First-principles data

We ran DFT (LDA) on MoCu3Te4 in P-43m and found that its K_0 is 40 GPa.

We ran DFT-PBEsol on cadmium gallate in P4̄2m and found that its K_0 is 96 GPa.

When EuNi2Ga in P63/mmc is calculated with DFT-HSE06, the K_0 is 66 GPa.

We ran PET-MAD-S 1.6 (machine-learned potential) on Ti₃MgC in Pm3̄m and found that its K_0 is 158 GPa.

When AlIr₆Cd₅ in Immm is calculated with DFT-r2SCAN, the K_0 is 180 GPa.

We ran BEEF-vdW on LuKTe₂ in R3̄m and found that its K_0 is 29 GPa.

We ran PET-OMat-S (machine-learned potential) on Ag₃CuLaSi₂ in Amm2 and found that its K_0 is 91 GPa.

When Ir₃FeMn₄ in I4/mmm is calculated with DFT-r2SCAN, the K_0 is 175 GPa.

We ran DFT-HSE06 on Cu₇Rh in Fm3̄m and found that its K_0 is 144 GPa.

We ran DFT-HSE06 on Pd₂ZrMg in Fm3̄m and found that its K_0 is 129 GPa.

When Ca2PdZn2 in Immm is calculated with PET-OMat-S (machine-learned potential), the K_0 is 49 GPa.

We ran DFT-r2SCAN on ZnNi₂PdY₄ in R3̄m and found that its K_0 is 84 GPa.